First-principles data

r2SCAN+rVV10 run on BaHf(BO3)2 (space group R-3, No. 148) finished: lowest optical vibration at Γ = 72 cm⁻¹, highest vibration at Γ, with the longitudinal shift = 1412 cm⁻¹
r2SCAN+rVV10 run on Na3PSe2S2 (space group Fmm2, No. 42) finished: lowest optical vibration at Γ = 77 cm⁻¹, highest vibration at Γ, with the longitudinal shift = 570 cm⁻¹, mean frequency of the polar vibrations = 103 cm⁻¹
r2SCAN+rVV10 run on InOCl (space group Pmmn, No. 59) finished: lowest optical vibration at Γ = 78 cm⁻¹, highest vibration at Γ, with the longitudinal shift = 641 cm⁻¹
r2SCAN+rVV10 run on La2SnS4 (space group Cc, No. 9) finished: lowest optical vibration at Γ = 55 cm⁻¹, highest vibration at Γ, with the longitudinal shift = 297 cm⁻¹
r2SCAN+D4 run on ZrNI (space group C2/c, No. 15) finished: lowest optical vibration at Γ = 28 cm⁻¹, highest vibration at Γ, with the longitudinal shift = 652 cm⁻¹
r2SCAN+rVV10 run on PbTiO3 (space group R-3c, No. 167) finished: lowest optical vibration at Γ = -155 cm⁻¹, highest vibration at Γ, with the longitudinal shift = 810 cm⁻¹
r2SCAN+rVV10 run on Na5Co2Al3O10 (space group C2/m) finished: lowest optical vibration at Γ = 134 cm⁻¹, highest vibration at Γ, with the longitudinal shift = 758 cm⁻¹
r2SCAN+rVV10 run on MoP2H (space group R-3m, No. 166) finished: lowest optical vibration at Γ = 68 cm⁻¹, highest vibration at Γ, with the longitudinal shift = 2387 cm⁻¹
r2SCAN+rVV10 run on CdCl (space group Immm, No. 71) finished: lowest optical vibration at Γ = 25 cm⁻¹, highest vibration at Γ, with the longitudinal shift = 232 cm⁻¹
r2SCAN+D4 run on ScOI (space group Pmmn) finished: lowest optical vibration at Γ = 34 cm⁻¹, highest vibration at Γ, with the longitudinal shift = 581 cm⁻¹
r2SCAN+rVV10 run on K4Ba2Bi2O (space group I4/mmm, No. 139) finished: lowest optical vibration at Γ = 39 cm⁻¹, highest vibration at Γ, with the longitudinal shift = 319 cm⁻¹, mean frequency of the polar vibrations = 43 cm⁻¹
r2SCAN+rVV10 run on Hg2As3Br (space group C2/c, No. 15) finished: lowest optical vibration at Γ = 31 cm⁻¹, highest vibration at Γ, with the longitudinal shift = 263 cm⁻¹, mean frequency of the polar vibrations = 66 cm⁻¹
r2SCAN+rVV10 run on KAlSi2O6 (space group I4_1/a, No. 88) finished: lowest optical vibration at Γ = 28 cm⁻¹, highest vibration at Γ, with the longitudinal shift = 1160 cm⁻¹
DFT (PBEsol) run on NaZr2CO2 (space group P-3m1, No. 164) finished: lowest optical vibration at Γ = 147 cm⁻¹, highest vibration at Γ, without the longitudinal shift = 644 cm⁻¹
r2SCAN+rVV10 run on O-form P2O5 finished: lowest optical vibration at Γ = 87 cm⁻¹, highest vibration at Γ, with the longitudinal shift = 1409 cm⁻¹
r2SCAN+rVV10 run on BaHSI (space group R3m, No. 160) finished: lowest optical vibration at Γ = 66 cm⁻¹, highest vibration at Γ, with the longitudinal shift = 2595 cm⁻¹, mean frequency of the polar vibrations = 85 cm⁻¹